Simulation summary

crystal & symmetry & system & theory & remark & result \\
\hline
cubic Si & #227 & Lomer edge dislocation with an As interstitial, Burgers vector 1/2⟨110⟩, line along ⟨110⟩, glide plane (001), core structure: 5/7 ring, one defect per 15.4 Å of line & r²SCAN & this method missed its lab check; the crystal between the cell's cores is strongly sheared & segregation energy from the bulk (charge state 0) to the dislocation core (charge state -1), Fermi level at mid-gap, sign chosen so that positive means attraction 3.23 eV; dislocation binding energy of the defect with charge 0, positive if attractive 3.04 eV; dislocation binding energy of the defect with charge -1, positive if attractive 3.35 eV \\
Zr-substituted BaZrO₃ perovskite (1 Zr replacing Ba, 1 Ba vacancy, 8-f.u. cell) & - & energetically lowest arrangement found, zero-stress geometry, Pmm2, pseudocubic a ≤ b ≤ c (a shortest, c longest) & PBEsol on r²SCAN+rVV10 geometries & this method missed its lab check & high-frequency dielectric constant along a 5.03; high-frequency dielectric constant along b 4.94; ε∞ along c 4.73 \\
complex of RhH(CO)₄ with atomic fluorine that precedes the gas-phase abstraction yielding Rh(CO)₄ and HF & - & spin-1/2 state & PBE0-D3(BJ)//ωB97X-D3(BJ) & not checked against measurements & 298 K enthalpy referenced to the isolated reactants -143.3 kJ mol⁻¹ \\
zircon-type HfSiO₄ & - & B(Si)–La(Hf) complex, ground-state structure at each charge state q & DD-r²SCAN & the supercell may bias an open shell's anisotropy; not checked against measurements & P_min (q = -1, EF at VBM), lowest principal value of the elastic dipole tensor Pij (P > 0 for expansion) 15.9 eV; intermediate principal value of the elastic dipole tensor (positive = expansive) for charge state -1, Fermi level at the VBM 16.8 eV; largest eigenvalue of the defect force-dipole tensor at charge -1, with the Fermi level at the valence band edge (positive when the defect expands the lattice) 19.2 eV \\
amorphous SiO₂ slab bearing 4.1 OH per square nanometer of surface & - & band of the bend of OH bonded to Si (mixed with the Si-O stretch of OH bonded to Si; the higher in wavenumber of 2 such; one mode per cell) at the reacting site before the step O-H* + O-SiCl3* → (O)2SiCl2* + HCl (earlier: SiCl4 binds at O-H and loses Cl as HCl), A_cell = 1.5 nm² & PBEsol & not checked against measurements; one small patch, and a learned potential made the glass; rough, from few k-points & total in-plane IR intensity per cell (both components added) 46 km/mol \\
interstitial O atom in the vicinity of the a-HfO₂/a-InGaZnO₄ interface & - & 3.2 Å into the amorphous HfO2 from interface 2, bonded to 1 Hf + 1 O at charge +2, bonded to 1 Ga + 2 In + 1 Zn at charge -2 & TASK & one site in one model; the glass itself may hold the carrier; the defect moves or rebonds away from this site; not converged with the cell's size; its depth differs with its charge; the same calculation in HSE06 missed its lab check & thermodynamic charge-state transition energy (0/-2) measured from the valence band top of amorphous InGaZnO₄ 0.79 eV \\
rutile TiO₂ & - & Au(Ti) center, magnetic moment 1 μB in charge state 0 and 0 μB in charge state -1, metastable configuration in charge states 0 and -1 & r²SCAN & one charge is never the lowest (negative U); depends on the cell's size; a lower state was found; this method missed its lab check & trap level Et − Ev (0/-) 0.94 eV; trap depth Ec − Et (0/-) 1.27 eV \\
AlN(10-10) with all Al on-top sites singly occupied by NH₂ and all N on-top sites by H & - & band of the symmetric N-H stretch of weakly hydrogen-bonded NH2 bonded to Al (2 modes per cell) at the reacting site before the step N-H* + N-Hf(NH2)3* → (N)2Hf(NH2)2* + NH3 (earlier: HfCl4 binds at N-H and loses Cl as HCl, then NH3 replaces the grafted group's Cl with NH2, releasing HCl (three times)), A_cell = 0.9 nm² & r²SCAN+rVV10 & - & bond length averaged over the stretching bonds 1.013 Å; bond-projected interatomic force constant in Cartesian coordinates 41.2 eV/Å²; hydrogen-to-nitrogen distance in the hydrogen bond 2.43 Å \\
amorphous Si₃N₄ surface terminated with 4.3 NH₂ and 4.3 NH per nm² & - & etch step (*N)2SiF2 + HF(g) → (*N)SiF3 + *NH (HF breaking the Si-N back bond, with a neighbouring group of the surface as the proton's relay; once the site has reacted with 1 HF), reacting Si: initial d(Si-F) = 1.59, 1.61 Å, d(Si-N) = 1.73, 1.75 Å, 1.73 Å bond broken, 1.16 nm² supercell & transition-state theory on RPBE//r²SCAN+rVV10 & r2SCAN+rVV10 missed its lab check on barriers; a proton is already shared or passed in the adsorbed state; its edge-sharing tetrahedra may be unusually reactive; one patch of a glass that a learned potential made; one site of one small amorphous model; the surface is metastable, as it has a lower form & log10 of the elementary-step rate constant in s⁻¹ from the adsorbed state at T = 25 °C -24.0; log10 of the elementary-step rate constant in s⁻¹ from the adsorbed state at T = 250 °C -8.2; log10 of the elementary-step rate constant in s⁻¹ from the adsorbed state at T = 600 °C 0.2 \\
Ca₅Hf₄O₁₃ (Ruddlesden-Popper) & - & cell and ions fully relaxed at 0 GPa, Cmc2₁, Ruddlesden-Popper prototype axes ordered a ≤ b & LDA & the same calculation in PBEsol on the r2SCAN+rVV10 structure missed its lab check & high-frequency dielectric constant along a 4.37; high-frequency dielectric constant along b 4.37; ε∞ along c 4.28 \\
zinc-blende CdTe & F-43m & P on Te's site, charge -1, Td symmetry & r²SCAN & - & mean P–Cd distance over 4 neighbors of the defect P atom in a 64-site cell with one k-point 2.512 Å; total spin moment m_spin 0 μB \\
aluminum substituting for hafnium near the interface of amorphous HfO₂ on amorphous Al₂O₃ & - & 1.1 Å from interface 2 in a-HfO₂, coordinated by 6 O & r²SCAN & one site in one model; the glass itself may hold the carrier; includes a wider rearrangement of the stack; involves a charge at which the stack's own anions bond to each other; not converged with the cell's size; the same calculation in HSE06 missed its lab check & thermodynamic charge-state transition energy (+1/-1) measured from the valence band top of amorphous HfO₂ 0.28 eV \\